Simulation summary

formula, space group, system, functional, remark, result
WCrMn₄, F4̄3m, "Ni-on-Cr substitution, 1 in every 4 substituted", MACE-MPA-0 (machine-learned potential), -, substitution energy 0.3 eV
CsRbAgSb, P2₁/m, "neutral Ag self-interstitial, calculated in a cell of 32 atoms", GGA-PBEsol, -, calculated gap between filled and empty levels 0.000 eV
Sc2Ag2Cr3WO16, P-4m2, -, HSE, -, volume 13 Å³/atom
SnGe3Te4, Cmc21, -, MACE-MPA-0 (machine-learned potential), doubtful: it includes the strain energy of another functional's geometry, energy of mixing from SnTe and GeTe in the Pnma structure 24.83 meV/atom
LuCu₂Si₂, I4/mmm, "neutral missing Si atom, calculated in a cell of 25 atoms", r2SCAN-L, -, density of states within about 0.4 eV of the Fermi level 0.291 states/eV per atom
vacancy-ordered double perovskite K₂TiCl₆ (1 1 1), -, d_slab = 16.9 Å, HISS, -, electron affinity 4.1 eV
MnNiS₄, C2/m, "2D slab, layer number N = 1", r2SCAN+rVV10, -, net magnetic moment 0.5 μB/atom
InGa₂, Fd3̄m, "Hg-on-In substitution, 1 in every 8 substituted", AM05, doubtful: it includes the strain energy of another functional's geometry, substitution energy 0.0 eV
NaTmS₂O₈ (0 1 0), P2₁/m, d_slab = 10.3 Å, HSE, -, calculated band gap 4.6 eV
TlHCl2, P21/m, -, LDA, -, hole mass (harmonic mean over directions) 0.886 m_e
U₂Ru₂Sn (1 0 0), P4/mbm, d_slab = 3.7 Å, mBEEF, -, work function 3.2 eV
Sc₄IrCoNi₂, R3̄m, -, GGA-PBEsol, -, density of states within about 0.4 eV of the Fermi level 0.616 states/eV per atom